[r2SCAN meta-GGA] Ca3SbO6 (R-3): net magnetic moment = 0.10 μB/atom
[HSE06 hybrid DFT] NiMnO(BO3) (Pc): theoretical least direct gap = 2.35 eV